DFT results

With r²SCAN, we obtain for GaTi5Sb2 (I4/mcm, tetragonal) a colour CIELAB (L*) of 73, a colour CIELAB (a*) of 2, a colour CIELAB (b*) of 3 and a colour CIELAB (C*) of 4.
With r²SCAN, we obtain for Ga2GeO5 (Pnnm) a bulk over shear modulus of 2.11, a longitudinal sound speed of 6.62 km/s, a transverse sound speed of 3.57 km/s, a mean sound speed of 3.98 km/s, a Debye temperature of 514 K and a minimum lattice thermal conductivity of 1.4 W/(m K).
Calculations on AuIr2CoLa6 (R3, rhombohedral) with r²SCAN yield an interband ε2 (0.5 eV) of 61, an interband ε2 (0.75 eV) of 46, an interband ε2 (1 eV) of 37, an interband ε2 (1.25 eV) of 27, an interband ε2 (1.5 eV) of 22 and an interband ε2 (2 eV) of 16.
Calculations on Fe2P2O7 (C2/m, monoclinic) with r2SCAN+U yield a field gradient Vzz (Fe) of 14.6 ×10²¹ V/m², a field gradient's asymmetry (Fe) of 0.15, a field gradient Vzz (P) of 5.35 ×10²¹ V/m² and a field gradient's asymmetry (P) of 0.16.
Calculations on C15H11BrF3NO2S (P21, monoclinic) with r2SCAN+rVV10 yield a mean Bader basin volume (C) of 9.3 Å³, a mean Bader basin volume (H) of 6.5 Å³, a mean Bader basin volume (O) of 13.3 Å³, a mean Bader basin volume (N) of 10.4 Å³, a mean Bader basin volume (S) of 23.9 Å³ and a mean Bader basin volume (Br) of 37.8 Å³.
With r²SCAN, we obtain for Ir3Mg (Cmmm, orthorhombic) a plasma frequency of 7.07 eV, a rms Fermi velocity of 6.12 ×10⁵ m/s, a resistivity times mean free path of 6.63 ×10⁻¹⁶ Ω m², a lowest plasma frequency of 6.16 eV, a highest plasma frequency of 8.45 eV and a resistivity times mean free path along best axis of 5.11 ×10⁻¹⁶ Ω m².
Calculations on GaBa2Ge3 (Fmmm, orthorhombic) with r²SCAN yield an interband ε2 (3 eV) of 11 and an interband ε2 (5 eV) of 6.4.
With r2SCAN+rVV10, we obtain for Ac2YTl3S6 (C2/m, monoclinic) an electron density of states mass of 1.6 m_e, an effective density of conduction states at 300 K of 5.2e+19 per cm³, a distance to the next conduction band of 0.17 eV, a hole mass of 0.41 m_e, a hole density of states mass of 0.42 m_e and an effective density of valence states at 300 K of 6.9e+18 per cm³.